Simulation summary

* tetragonal RhCu (P4/nmm): DFT (r2SCAN) nearest neighbours (Cu–Cu) 2.49 Å, nearest neighbours (Rh–Cu) 2.63 Å
* Tl2U3Se6 (C2/m): r2SCAN+rVV10 nearest neighbours (U–Se) 2.90 Å, nearest neighbours (Tl–Se) 3.29 Å